First-principles data

Cd2 S4 Se1 Zn3 (R3m), (0001)-plane biaxial strain: -1.2% by Stillinger-Weber (force field) -> energy difference ΔE with respect to the unstrained lattice 2.891 meV per atom, mean in-plane stress (negative in compression) -1.755 GPa
Bi1 Ge1 Sb1 Te4, free-standing 2D crystal, biaxially strained in plane by +3% by PET-MAD-S 1.6 (machine-learned potential) -> energy difference ΔE with respect to the unstrained lattice 11.03 meV per atom, mean in-plane stress (σ$_{xx}$ + σ$_{yy}$)/2 (negative in compression) 2.455 N/m
trigonal tellurium (P3$_{1}$21), uniaxial [1-100] strain of -2% by r2SCAN+D4 -> energy difference ΔE with respect to the unstrained lattice 0.762 meV per atom, σ$_{uniaxial}$ (tensile > 0) -0.352 GPa
S1 Te1 Ti1, free-standing 2D crystal, uniaxially strained by +3% along a shortest lattice vector, transverse dimensions unchanged by r2SCAN -> energy difference ΔE with respect to the unstrained lattice 6.560 meV per atom, uniaxial stress (tension positive) 1.858 N/m
As1 Ga3 Sb2 (Imm2), (001)-plane biaxial strain: +0.8% by MACE-MPA-0 (machine-learned potential) -> energy difference ΔE with respect to the unstrained lattice 0.731 meV per atom, mean in-plane stress (negative in compression) 0.526 GPa
Ga2Al2SbAs3 (R3m), +1.5% biaxial strain in the (11-20) plane by PBEsol -> energy difference ΔE with respect to the unstrained lattice 4.433 meV per atom, mean in-plane stress (negative in compression) 1.985 GPa
Ca1 Li1 Sb1 (P4/nmm), (001)-plane biaxial strain: +1% by PET-OMat-S+D3(BJ) (machine-learned potential) -> energy difference ΔE with respect to the unstrained lattice 1.172 meV per atom, mean in-plane stress (negative in compression) 0.766 GPa
Ge1 Si7 (P-43m), uniaxial [111] strain of -1% by Tersoff (force field) -> energy difference ΔE with respect to the unstrained lattice 1.066 meV per atom, σ$_{uniaxial}$ (tensile > 0) -1.690 GPa